Computed values

LaMg2 (space group #194), substitutional Al impurity at the Mg site (site 1 of 2), 1 out of 24 | r2SCAN | density of states within about 0.4 eV of the Fermi level 0.953 states/eV per atom
Ru2SrSiP (space group #107) | LDA | density of states within about 0.4 eV of the Fermi level 0.443 states/eV per atom
IrZr6Te2 (space group #157), substitutional Hf impurity at the Zr site (14-fold site), 1 out of 18 | r2SCAN+SOC | density of states within about 0.4 eV of the Fermi level 0.625 states/eV per atom
W3GeSi5 (space group #42), substitutional Nb impurity at the W site (next to 3 Ge and 7 Si), 8.33% Nb-doped | r2SCAN+rVV10 | density of states within about 0.4 eV of the Fermi level 0.168 states/eV per atom
In3NAsSb (space group #44), substitutional P impurity at the N site, 1 out of 5 | vdW-DF2 | density of states within about 0.4 eV of the Fermi level 0.216 states/eV per atom
CuAuCaGe2 (space group #119) | LDA | density of states within about 0.4 eV of the Fermi level 0.324 states/eV per atom
Pd4Pt5 (space group I4/mmm) | HISS | density of states within about 0.4 eV of the Fermi level 0.965 states/eV per atom
PtTe (space group #166), substitutional Ca impurity at the Pt site, 3.85% Ca-doped | HSE06 | density of states within about 0.4 eV of the Fermi level 0.388 states/eV per atom
AlNi5 (space group #65), substitutional Sn impurity at the Al site, 1 out of 6 | HSE06 | density of states within about 0.4 eV of the Fermi level 0.274 states/eV per atom | spin polarisation near the Fermi level -18.31 % | net spin moment of the cell 18.73 μB | largest spin moment on one atom 0.818 μB
NiBa4 (space group #43) | PBEsol | density of states within about 0.4 eV of the Fermi level 0.977 states/eV per atom
Ti2Co (space group Fd-3m), Nb substituting for Ti (6-fold site), 1 in 16 | LDA | density of states within about 0.4 eV of the Fermi level 1.289 states/eV per atom
Pd2Ca3 (space group #127), neutral interstitial N atom, 30 atoms/cell | PBEsol | density of states within about 0.4 eV of the Fermi level 0.400 states/eV per atom